Computed values

compound & symmetry & case & method & mean nearest-neighbour distance [Å] & distance from lanthanum to the closest atom in its first coordination shell [Å] & distance from La to its farthest first-shell neighbor [Å] \\
\hline
LaIrIn₅ & P4/mmm, No. 123 & +1.6% biaxial strain in the (001) plane, other dimensions held & PBEsol & 2.939 & 3.313 & 3.362 \\